Calculated properties

When K3AgMg2Cl9 [C2/m] is calculated with HSE06 hybrid DFT, the calculated band gap is 0.96 eV.
When AlW₄S₈ [F-43m] is calculated with HSE06 hybrid DFT, the calculated band gap is 0.46 eV.
When Ca₅MnO₆ [C2/m] is calculated with r2SCAN+U, the calculated band gap is 3.46 eV.
When C₄H₃BrClN₃ [P2₁/c] is calculated with HSE06 hybrid DFT, the calculated band gap is 4.13 eV.
We ran HSE06 hybrid DFT on AgWAsO6 [P-31c] and found that its calculated band gap is 1.55 eV.
We ran HSE06 hybrid DFT on Ca₄Bi₂Te [I-42d] and found that its calculated band gap is 1.71 eV.
When LaCoNiH6 [P-6m2] is calculated with HSE06 hybrid DFT, the calculated band gap is 0.00 eV.
When FeInO₃ [R-3] is calculated with HSE06 hybrid DFT, the calculated band gap is 3.48 eV.